Calculated properties

* Sr3MnSi2O8 [P-3m1, #164]: r2SCAN+U shifted to the HSE06 gap long-wavelength limit of the optical refractive index n_∞ 1.75, clamped-ion dielectric permittivity ε(∞) 3.08, 589 nm refractive index 1.77, long-wavelength birefringence 0.042, optical birefringence at 589 nm 0.043, ν_d 56
* Hf4Bi2AsP [P-3m1, #164]: r²SCAN (ρλ)_max (worst transport axis) 58.2 ×10⁻¹⁶ Ω m²
* Ba-Mg-In compound Ba3Mg2In4 [C2/m, #12]: r²SCAN formation energy from the elements -0.46 eV/atom
* Mg3Te2Se [Cc, #9]: r2SCAN+rVV10 stiffness coefficient c46 -6.0 GPa
* Zr-Zn-In compound Zr2Zn2In [Cmmm, #65]: r²SCAN (remark: metallic, and in good metals electrons carry most of the heat) electronic thermal conductivity LσT at 300 K (Wiedemann–Franz) 20 W/m-K, ratio of bulk modulus to shear modulus 1.67, longitudinal sound velocity v_L 5.12 km/s, transverse wave speed c_T 2.95 km/s, v_m 3.28 km/s, T_D 367 K, glass limit of κ_lat 0.87 W/m-K
* ReSi2O3(PO4)3 [P-1, #2]: r²SCAN nearest-neighbour P–O distance 1.50 Å, nearest-neighbour Si–O distance 1.59 Å, nearest-neighbour Re–O distance 1.69 Å
* CaMg6Ag6 [Immm]: r²SCAN average Bader volume of Ca 15.8 Å^3, average Bader volume of Mg 9.6 Å^3, average Bader volume of Ag 31.4 Å^3
* RbVO(PO4) [P212121, #19]: r2SCAN+U formation energy from the elements -2.56 eV/atom
* HfPt5Sb (hafnium platinum antimonide) [P4/mmm, #123]: r²SCAN nearest-neighbour Pt–Sb distance 2.72 Å, nearest-neighbour Hf–Pt distance 2.82 Å, NN Pt–Pt separation 2.82 Å
* BaNiSi3 [Cmcm]: r²SCAN DOS at the Fermi level 0.37 per eV per atom
* Hf8C3N2 [C2/m, #12]: r²SCAN 5d orbital population per Hf atom (occupied states) 2.8, centroid of the occupied Hf 5d PDOS (E_F = 0) -2.89 eV, 2p orbital population per C atom (occupied states) 3.3, centroid of the occupied C 2p PDOS (E_F = 0) -3.77 eV, 2p orbital population per N atom (occupied states) 4.1, centroid of the occupied N 2p PDOS (E_F = 0) -5.31 eV
* Ta3NiC (tantalum nickel carbide) [Cmcm, #63]: r²SCAN theoretical band gap including spin-orbit coupling 0.00 eV
* Rb5AuI4 (rubidium gold iodide) [I4/mmm, #139]: r2SCAN+SOC spin splitting of the valence band 0.00 meV, valence-band spin-splitting coefficient α 0.00 eV Å, conduction-electron spin splitting 0.00 meV, spin-splitting coefficient α for conduction electrons 0.00 eV Å
* Zr6PtSi2 (zirconium platinum silicide) [P-62m, #189]: r²SCAN nearest-neighbour Zr–Pt distance 2.70 Å, nearest-neighbour Zr–Si distance 2.83 Å
* Mg2PdSi2 (magnesium palladium silicide) [C2/m, #12]: r²SCAN stiffness coefficient c46 12.2 GPa
* Pd-Au-Zn compound PdAu4Zn [C2/m, #12]: r²SCAN V_zz(Pd) 3.43 ×10²¹ V/m², η of the EFG at Pd 0.51, magnitude of C_Q(Pd) 54.8 MHz, highest-frequency Pd NQR line 15.7 MHz, V_zz(Zn) 0.42 ×10²¹ V/m², η of the EFG at Zn 0.76
* LiNiBr4 [P21/c]: r2SCAN+U+rVV10 net magnetic moment μ 0.00 μB/atom
* BaMnF5 [P212121]: r2SCAN+U Curie point 12 K, MFA critical temperature T_c 31 K, Curie-Weiss temperature θ_CW 31 K, magnon energy bandwidth 7.6 meV, spin-wave exchange stiffness D 5.1 meV Å², A_ex 0.08 pJ/m
* C3H3AgN2 [Pbca, #61]: r2SCAN+rVV10 average Bader volume of Ag 22.5 Å^3, average Bader volume of C 11.0 Å^3, average Bader volume of N 11.7 Å^3, average Bader volume of H 6.1 Å^3
* Ba3Mn2TaO9 (barium manganese tantalum oxide) [C2/m, #12]: r2SCAN+U effective mass of electrons 1.20 mₑ
* U-Sc-Pt compound UScPt6 [P4/mmm, #123]: r²SCAN NN Pt–Pt separation 2.83 Å, nearest-neighbour Sc–Pt distance 2.86 Å, nearest-neighbour U–Pt distance 2.87 Å
* Y-Cu-Ag compound Y5Cu4Ag [P4/mmm, #123]: r²SCAN average Bader charge of Y 1.52 e, average Bader charge of Cu -1.53 e, average Bader charge of Ag -1.48 e
* Ac3Cu2MnO9 (actinium copper manganese oxide) [P-3m1, #164]: r2SCAN+U 5f orbital population per Ac atom (occupied states) 0.4, occupied Ac 5f band centre relative to the VBM -2.90 eV, 2p orbital population per O atom (occupied states) 4.9, occupied O 2p band centre relative to the VBM -2.79 eV
* BiSe2 (bismuth selenide) [C2/m, #12]: r2SCAN+rVV10 E_hull 37 meV/atom, atomization energy per atom 2.98 eV/atom, ρ 6.91 g/cc, ΔE_f with SOC -0.248 eV/atom